crystal & space group & system & functional & density of states at the Fermi level [states/(eV atom)] \\
\hline
tetragonal tungsten nitride W2N & I4_1/amd, #141 & substrate-free layer, 1.18 nm thick, parallel to the (001) plane, 18 atomic layers, both faces W-terminated and cut 0.14 Å above the next N layer & r2SCAN meta-GGA & 0.580 \\
W & Im-3m & randomly placed Sn atoms on W sites, 3.0 per 100 lattice sites & r2SCAN on PBEsol geometries & 0.37 \\